Computed values

r²SCAN gives Sr$_4$PdPt$_3$ [Pmm2] an elastic constant (C11) of 72.0 GPa, an elastic constant (C12) of 33.8 GPa, an elastic constant (C13) of 35.3 GPa, an elastic constant (C22) of 81.6 GPa, an elastic constant (C23) of 47.0 GPa and an elastic constant (C33) of 84.9 GPa.